DFT results

formula & case & method & remark & result \\
\hline
tetragonal P42/nmc Hf0.5Zr0.5O2 with La and W substituting 6.25% and 3.12% of the cations, respectively & cell and ions relaxed to zero stress, single Zr15Hf14La2WO64 SQS cell & PBEsol & the same calculation in r2SCAN+rVV10 missed its lab check & total energy relative to the ferroelectric orthorhombic phase (Pca21) 14.4 meV per formula unit \\
undercoordinated As with one dangling bond, two bonds to Ga and one to Al near the interface of Al2O3-capped, As-terminated GaAs(001) & 1.0 Å into the GaAs from interface 2, the lower As-terminated (001) face of GaAs against Al2O3, total charge 0, reaction: As-H → bare As + H on a nearby anion & r2SCAN & one path at one site in one model; not checked against measurements & forward reaction barrier 1.82 eV; activation energy of the reverse reaction 0.47 eV; reaction energy (negative = exothermic) 1.35 eV \\